Simulation summary

WTeMoO9 (P3m1)
functional: DFT (PBE)
atomic volume: 14 A^3/atom

InGaCuO4 (R3m)
functional: MACE-MPA-0 (machine-learned potential)
atomic volume: 12 A^3/atom